Simulation summary

When an O atom (neighbours Zn at 1.98 Å (which has 4 O), Zn at 2.18 Å (4 O), In at 2.21 Å (6 O), In at 2.25 Å (6 O); 1.75 Å from the defect) at an O vacancy holding one H (charge +1; as H on metal; the missing O was bonded to 1 In, 1 Ga and 2 Zn; nearest metals Ga at 1.9 Å, Zn at 2.0 Å, In at 2.1 Å, Zn at 2.6 Å and Ga at 3.5 Å) in a-InGaZnO4 cooled at a rate of 270 × 10¹² K/s is calculated with LAK on r²SCAN geometries (remark: such values missed their lab check; a learned potential made the glass), the ¹⁷O C_Q is -3.45 MHz and the EFG asymmetry parameter η is 0.46.